First-principles data

V4ON3 in Pm-3m by PBEsol+U → bulk modulus B 315 GPa
Zn₅BeO₆ in P31m by DFT (PBE) → bulk modulus B 139 GPa
ordered AlP₀.₂₅As₀.₅Sb₀.₂₅ in P-42m by GFN1-xTB (tight binding) → bulk modulus B 70 GPa
ordered Al₀.₂₅In₀.₅Ga₀.₂₅Te₀.₂₅Se₀.₇₅ in Cm by PBE+D3(BJ) → bulk modulus B 27 GPa